Computed values

F-43m GaN(110) on F-43m InAs(110) | r2SCAN+rVV10 with HSE06 band edges | E_v(film) - E_v(substrate): -1.28 eV | E_c(film) - E_c(substrate): 1.43 eV
Pmn21 Ag3PSe4(010) on P4/nmm LaOF(101) | r2SCAN+rVV10 with HSE06 band edges | E_v(film) - E_v(substrate): 1.88 eV | E_c(film) - E_c(substrate): -3.19 eV
ZrGeTe4(010)/SrF2(111), coincidence cell 2 | r2SCAN+rVV10 with HSE06 band edges | E_v(film) - E_v(substrate): 4.64 eV | E_c(film) - E_c(substrate): -3.79 eV
I4/mmm SrO2(001) on Fd-3m C(100) | r2SCAN+rVV10 with HSE06 band edges | E_v(film) - E_v(substrate): 0.385 eV | E_c(film) - E_c(substrate): -0.216 eV
LiOH(001)/LiZnN(110), coincidence cell 2 | r2SCAN+rVV10 with HSE06 band edges | E_v(film) - E_v(substrate): -3.77 eV | E_c(film) - E_c(substrate): 0.521 eV
ZnCl2(100)/Zr3GeO8(101) | r2SCAN+rVV10 with HSE06 band edges | E_v(film) - E_v(substrate): 0.768 eV | E_c(film) - E_c(substrate): 0.619 eV
Er2O2Se(01-11)/CsN3(112) | r2SCAN+rVV10 with HSE06 band edges (remark: 4f levels left out) | E_v(film) - E_v(substrate): 2.04 eV | E_c(film) - E_c(substrate): -0.393 eV
Zn3P2(001)/CaS(100) | r2SCAN+rVV10 with HSE06 band edges | E_v(film) - E_v(substrate): 2.90 eV | E_c(film) - E_c(substrate): 0.678 eV
CdTe(110)/NdPO4(001) | r2SCAN+rVV10 with HSE06 band edges (remark: 4f levels left out) | E_v(film) - E_v(substrate): 3.45 eV | E_c(film) - E_c(substrate): -2.78 eV
Pnma GeSe(100) on P-3m1 Ag2BaS2(0001) | r2SCAN+rVV10 with HSE06 band edges | E_v(film) - E_v(substrate): 0.452 eV | E_c(film) - E_c(substrate): -0.203 eV
Zr2N2S(0001)/Zn2SnO4(101) [spinel (111)] | r2SCAN+rVV10 with HSE06 band edges | E_v(film) - E_v(substrate): 1.97 eV | E_c(film) - E_c(substrate): 0.590 eV
ε-GaSe(0001)/trigonal La2O3(0001) | r2SCAN+rVV10 with HSE06 band edges | E_v(film) - E_v(substrate): 0.697 eV | E_c(film) - E_c(substrate): -2.80 eV
Zn2SnO4(001) [spinel (100)]/Cu2ZnGeTe4(001) | r2SCAN+rVV10 with HSE06 band edges | E_v(film) - E_v(substrate): -2.46 eV | E_c(film) - E_c(substrate): -0.0337 eV
BaMg2As2(0001)/tetragonal BaTiO3(210) | r2SCAN+rVV10 with HSE06 band edges | E_v(film) - E_v(substrate): 2.44 eV | E_c(film) - E_c(substrate): 0.728 eV
R-3m LiRhO2(0001) on Pa-3 SrN2O6(111) | r2SCAN+rVV10 with HSE06 band edges | E_v(film) - E_v(substrate): 3.90 eV | E_c(film) - E_c(substrate): 1.51 eV
NaHF2(11-20)/TiO2(100) (P42/mnm) | r2SCAN+rVV10 with HSE06 band edges | E_v(film) - E_v(substrate): -3.53 eV | E_c(film) - E_c(substrate): 2.51 eV
SrS(100)/ZrS3(001) | r2SCAN+rVV10 with HSE06 band edges | E_v(film) - E_v(substrate): 1.10 eV | E_c(film) - E_c(substrate): 2.55 eV
I-43d Bi4Ge3O12(100) on I-42m NiSi3P4(100) | r2SCAN+rVV10 with HSE06 band edges | E_v(film) - E_v(substrate): -1.58 eV | E_c(film) - E_c(substrate): 2.09 eV
R-3m KLaO2(0001) on R-3m Ca2Pt3O8(0001) | r2SCAN+rVV10 with HSE06 band edges | E_v(film) - E_v(substrate): 0.154 eV | E_c(film) - E_c(substrate): 2.32 eV
BAs(110)/PbClF(001), coincidence cell 2 | r2SCAN+rVV10 with HSE06 band edges | E_v(film) - E_v(substrate): 2.57 eV | E_c(film) - E_c(substrate): 0.0364 eV
La2O2Se(0001)/CaGa4O7(110) | r2SCAN+rVV10 with HSE06 band edges | E_v(film) - E_v(substrate): 2.09 eV | E_c(film) - E_c(substrate): 0.861 eV
Ag2BaGeS4(100)/Ge(111) | r2SCAN+rVV10 with HSE06 band edges | E_v(film) - E_v(substrate): -0.825 eV | E_c(film) - E_c(substrate): 0.130 eV
Pnma MoO3(100) on Fm-3m MgO(100) | r2SCAN+rVV10 with HSE06 band edges | E_v(film) - E_v(substrate): -1.49 eV | E_c(film) - E_c(substrate): -4.97 eV
K2Te(110)/Sr3Ti2O7(001) | r2SCAN+rVV10 with HSE06 band edges | E_v(film) - E_v(substrate): 0.877 eV | E_c(film) - E_c(substrate): 0.206 eV
Cs2PtCl6(110)/BaSnO3(110) | r2SCAN+rVV10 with HSE06 band edges | E_v(film) - E_v(substrate): -0.298 eV | E_c(film) - E_c(substrate): 0.272 eV
Ge2As2Te5(0001)/rhombohedral Al2O3(01-12), coincidence cell 2 | r2SCAN+rVV10 with HSE06 band edges | E_v(film) - E_v(substrate): 3.16 eV | E_c(film) - E_c(substrate): -4.58 eV
As2Se3(010)/BaSnO3(100) | r2SCAN+rVV10 with HSE06 band edges | E_v(film) - E_v(substrate): 1.08 eV | E_c(film) - E_c(substrate): 0.465 eV
SrSiO3(10-1)/hexagonal CdS(11-20) | r2SCAN+rVV10 with HSE06 band edges | E_v(film) - E_v(substrate): -2.12 eV | E_c(film) - E_c(substrate): 2.15 eV
GaSb(111)A/BaSe3(100) | r2SCAN+rVV10 with HSE06 band edges | E_v(film) - E_v(substrate): 0.761 eV | E_c(film) - E_c(substrate): -0.482 eV
LiC(011)/RbBr(100), coincidence cell 2 | r2SCAN+rVV10 with HSE06 band edges | E_v(film) - E_v(substrate): 0.750 eV | E_c(film) - E_c(substrate): 0.0328 eV
Fm-3m Ba2MgWO6(100) on Fd-3m Si(110), fit 2 | r2SCAN+rVV10 with HSE06 band edges | E_v(film) - E_v(substrate): -3.57 eV | E_c(film) - E_c(substrate): -0.402 eV
AlAs(110)/Cu2CdGeSe4(001), coincidence cell 2 | r2SCAN+rVV10 with HSE06 band edges | E_v(film) - E_v(substrate): -0.549 eV | E_c(film) - E_c(substrate): 0.604 eV